First-principles data

At the HISS level, a Fe-on-Nb substitution in Nb2C (P-3m1) (substitution level 1/18) shows an average DOS within approximately ±0.4 eV of the Fermi level of 0.246 states/eV per atom. According to r²SCAN, the neutral Ga vacancy (next to 1 In, 1 P and 2 Sb) in In3Ga3P4Sb2 (P1) (cell size N_atoms = 36) has an average DOS within approximately ±0.4 eV of the Fermi level of 0.252 states/eV per atom. According to r²SCAN, Al substituting for Fe (16-fold site) in HfFe5 (F-43m) (1 in 20) has an average DOS within approximately ±0.4 eV of the Fermi level of 0.443 states/eV per atom, a spin polarization ratio near the Fermi energy of -10.78 %, a M_tot per cell of 42.6 Bohr magnetons and a largest atomic spin magnetic moment of 3.025 Bohr magnetons. At the GGA-PBEsol level, the neutral Pd vacancy (12-fold site) in ScPd5Sb (P4/mmm) (cell size N_atoms = 28) shows an average DOS within approximately ±0.4 eV of the Fermi level of 0.268 states/eV per atom. At the GGA-PBEsol level, Au7Sb3 (P-1) shows an average DOS within approximately ±0.4 eV of the Fermi level of 0.372 states/eV per atom. According to r²SCAN, an As-on-Pt substitution in PtCu3 (Pm-3m) (substitution level 1/8) has an average DOS within approximately ±0.4 eV of the Fermi level of 0.328 states/eV per atom. At the DFT-LDA level, a Co-on-Pd substitution in Pt6PdAl (P4/mmm) (substitution level 1/4) shows an average DOS within approximately ±0.4 eV of the Fermi level of 0.989 states/eV per atom, a spin polarization ratio near the Fermi energy of -9.23 %, a M_tot per cell of 2.755 Bohr magnetons and a largest atomic spin magnetic moment of 1.977 Bohr magnetons. According to r²SCAN+SOC, Ag4Al3 (P1) has an average DOS within approximately ±0.4 eV of the Fermi level of 0.289 states/eV per atom. According to optPBE-vdW, a Zr-on-Sc substitution (6-fold site) in Sc7Cl12 (R-3) (substitution level 1/14) has an average DOS within approximately ±0.4 eV of the Fermi level of 0.721 states/eV per atom. According to r²SCAN, Si substituting for Ge (site 1 of 3) in La2Pt3HfGe4 (C222) (1 in 12) has an average DOS within approximately ±0.4 eV of the Fermi level of 0.346 states/eV per atom. According to HSE, neutral Rh on the Mg site in MgRh4Zn3 (R-3m) (cell size N_atoms = 32) has an average DOS within approximately ±0.4 eV of the Fermi level of 0.462 states/eV per atom. At the r²SCAN level, neutral P on the Cr site in CrPd5P (P4/mmm) (cell size N_atoms = 28) shows an average DOS within approximately ±0.4 eV of the Fermi level of 0.529 states/eV per atom, a spin polarization ratio near the Fermi energy of 57.99 %, a M_tot per cell of 11.74 Bohr magnetons and a largest atomic spin magnetic moment of 3.691 Bohr magnetons. At the r²SCAN level, BaSi (Pnma) shows an average DOS within approximately ±0.4 eV of the Fermi level of 0.351 states/eV per atom. At the SOGGA level, Sb substituting for Mo in MoVS2Se2 (P-6m2) (1 in 4) shows an average DOS within approximately ±0.4 eV of the Fermi level of 0.563 states/eV per atom, a spin polarization ratio near the Fermi energy of -17.44 % and a largest atomic spin magnetic moment of 0.728 Bohr magnetons. At the r²SCAN level, Pb substituting for Sn (next to 6 Sn) in Ba3Sn8Bi (P3m1) (12.5% Pb) shows an average DOS within approximately ±0.4 eV of the Fermi level of 0.461 states/eV per atom. At the GGA-PBEsol level, Ni substituting for Cu (site 4 of 4) in Co2PtCu4Al3 (P3m1) (1 in 12) shows an average DOS within approximately ±0.4 eV of the Fermi level of 0.798 states/eV per atom, a spin polarization ratio near the Fermi energy of -37.19 %, a M_tot per cell of 5.476 Bohr magnetons and a largest atomic spin magnetic moment of 1.053 Bohr magnetons. According to r²SCAN+D3(BJ)-ATM, a Re-on-Cu substitution in Ba2CuO3 (Immm) (substitution level 1/5) has an average DOS within approximately ±0.4 eV of the Fermi level of 0.168 states/eV per atom, a spin polarization ratio near the Fermi energy of 16.80 %, a M_tot per cell of 1.005 Bohr magnetons and a largest atomic spin magnetic moment of 0.438 Bohr magnetons. According to GGA-PBEsol, the neutral O interstitial in Sc4TeSe3 (Pmmm) (cell size N_atoms = 32) (remark: doubtful: the average over energy may be far from the value at the Fermi level itself, and can even change the other way) has an average DOS within approximately ±0.4 eV of the Fermi level of 0.605 states/eV per atom. According to r²SCAN, an Ag substitutional in Ir (1.85% Ag-doped) has an average DOS within approximately ±0.4 eV of the Fermi level of 0.892 states/eV per atom. According to HSE, an Al-on-Si substitution (next to 1 C) in Ge3SiC (Cm) (25% Al-doped) has an average DOS within approximately ±0.4 eV of the Fermi level of 0.069 states/eV per atom. According to GGA-PBEsol, the neutral C vacancy (site 4 of 5) in Ta3TiVC5 (R3m) (cell size N_atoms = 40) (remark: doubtful: the cell may not be fully relaxed) has an average DOS within approximately ±0.4 eV of the Fermi level of 0.385 states/eV per atom. According to DFT-LDA, the neutral Ta vacancy (6-fold site) in Sr2Ta5O9 (P4/mmm) (cell size N_atoms = 32) has an average DOS within approximately ±0.4 eV of the Fermi level of 0.155 states/eV per atom. At the SG4 level, Ta10Nb (C2/m) shows an average DOS within approximately ±0.4 eV of the Fermi level of 1.338 states/eV per atom. At the DFT-LDA level, Au2Cu (I4/mmm) (remark: doubtful: the cells may differ in a second way, such as a distortion that only some of them made, so their differences needn't come from the stated change) shows an average DOS within approximately ±0.4 eV of the Fermi level of 0.287 states/eV per atom. According to r²SCAN+rVV10, CsCl-type FeSi has an average DOS within approximately ±0.4 eV of the Fermi level of 0.475 states/eV per atom. According to WC, neutral Mg on the In site in Mg7In2 (P-31m) (cell size N_atoms = 27) has an average DOS within approximately ±0.4 eV of the Fermi level of 0.391 states/eV per atom. According to r²SCAN+SOC, a neutral Y vacancy in YPd7 (Fm-3m) (32-atom cell) (remark: doubtful) has an average DOS within approximately ±0.4 eV of the Fermi level of 1.126 states/eV per atom. At the DFT-LDA level, an Y substitutional in rhombohedral Sb (6.25% Y-doped) shows an average DOS within approximately ±0.4 eV of the Fermi level of 0.217 states/eV per atom. According to MS0, the neutral As vacancy in MgAg2AsS4 (I-4) (cell size N_atoms = 32) has an average DOS within approximately ±0.4 eV of the Fermi level of 0.285 states/eV per atom. At the optPBE-vdW level, Al substituting for Co in YCoSn (Pnma) (1 in 8) shows an average DOS within approximately ±0.4 eV of the Fermi level of 0.854 states/eV per atom. At the HISS level, a Sn-on-In substitution in Mg2La3In (C2/m) (substitution level 1/4) shows an average DOS within approximately ±0.4 eV of the Fermi level of 0.726 states/eV per atom. At the HSE level, MnAg8Cu2 (C2/m) shows an average DOS within approximately ±0.4 eV of the Fermi level of 0.240 states/eV per atom, a spin polarization ratio near the Fermi energy of -6.43 % and a largest atomic spin magnetic moment of 4.554 Bohr magnetons.